We ran PBEsol on In 2-mer on clean Ge(100) reconstructed p(2×2) with buckled dimers (lowest form found, unreacted with the surface) (remark: the same calculation in r2SCAN+rVV10 missed its lab check; may include a change of the surface itself) and found that its cluster binding energy per atom vs. separated adatoms on the surface (positive = bound) is 0.24 eV, its single-atom removal energy, referenced to an isolated adatom on the surface is 0.48 eV and its Eb/n relative to isolated gas-phase atoms (positive = bound) is 2.82 eV. We ran rev-vdW-DF2 on Re_6 cluster on monolayer WS₂ (lowest form found, unreacted with the surface) (remark: the same calculation in r2SCAN+rVV10 missed its lab check; the intact adatom is only metastable) and found that its cluster binding energy per atom vs. separated adatoms on the surface (positive = bound) is 3.57 eV and its single-atom removal energy, referenced to an isolated adatom on the surface is 4.79 eV. We ran r2SCAN+rVV10 on Mn4 cluster on Al(111) (lowest form found, unreacted with the surface) (remark: this method missed its lab check) and found that its cluster binding energy per atom vs. separated adatoms on the surface (positive = bound) is 0.49 eV, its single-atom removal energy, referenced to an isolated adatom on the surface is 0.67 eV and its Eb/n relative to isolated gas-phase atoms (positive = bound) is 2.63 eV. We ran PBEsol on In3 cluster on Ir(111) (lowest form found, unreacted with the surface) (remark: the same calculation in r2SCAN+rVV10 missed its lab check) and found that its cluster binding energy per atom vs. separated adatoms on the surface (positive = bound) is 0.08 eV, its single-atom removal energy, referenced to an isolated adatom on the surface is 0.18 eV and its Eb/n relative to isolated gas-phase atoms (positive = bound) is 3.67 eV. We ran r2SCAN+rVV10 on a 3-atom indium cluster adsorbed on θ-TaN(0001) whose next N sites are all filled by NH (lowest form found, unreacted with the surface) (remark: this method missed its lab check; the program warned about an electronic state; the slab's magnetism may be an artefact; an idealized termination) and found that its cluster binding energy per atom vs. separated adatoms on the surface (positive = bound) is -0.21 eV, its single-atom removal energy, referenced to an isolated adatom on the surface is -0.32 eV and its Eb/n relative to isolated gas-phase atoms (positive = bound) is 1.93 eV. When a 2-atom Pt cluster on bare RuO2(110) (lowest form found, unreacted with the surface) is calculated with r2SCAN+rVV10 (remark: this method missed its lab check; the slab's magnetism may be an artefact), the cluster binding energy per atom vs. separated adatoms on the surface (positive = bound) is 0.63 eV, the single-atom removal energy, referenced to an isolated adatom on the surface is 1.27 eV, the E_form per atom (vs. bulk metal) is 2.01 eV and the Eb/n relative to isolated gas-phase atoms (positive = bound) is 4.10 eV. We ran PBEsol on a 3-atom Re cluster on the bare TaC(100) surface (lowest form found, unreacted with the surface) (remark: the same calculation in r2SCAN+rVV10 missed its lab check) and found that its cluster binding energy per atom vs. separated adatoms on the surface (positive = bound) is 1.46 eV, its single-atom removal energy, referenced to an isolated adatom on the surface is 2.20 eV, its E_form per atom (vs. bulk metal) is 2.26 eV and its Eb/n relative to isolated gas-phase atoms (positive = bound) is 6.53 eV. We ran r2SCAN+rVV10 on W_6 on hydroxylated α-Al₂O₃(0001) (15.3 bridging OH nm⁻²) (lowest form found, unreacted with the surface) (remark: this method missed its lab check; the intact adatom is only metastable; rests on an intact structure that is metastable against reacting with the surface) and found that its cluster binding energy per atom vs. separated adatoms on the surface (positive = bound) is 3.86 eV.